Computed values

We ran r²SCAN+rVV10 on AlGa3InP5 in R3m and found that its hole effective mass (harmonic mean over directions) is 0.296 m_e.